{"formula": "Al2NP", "sg": "P4/mmm, no. 123", "xc": "PET-MAD-S 1.6 (machine-learned potential)", "remark": "without LO-TO splitting", "highest Γ-point phonon frequency [cm-1]": 585}
{"formula": "MgAgP", "sg": "Pnma", "case": "+1.5% biaxial strain in the (001) plane", "xc": "CHGNet 0.3.0+D3(BJ) (machine-learned potential)", "remark": "without LO-TO splitting", "highest Γ-point phonon frequency [cm-1]": 305}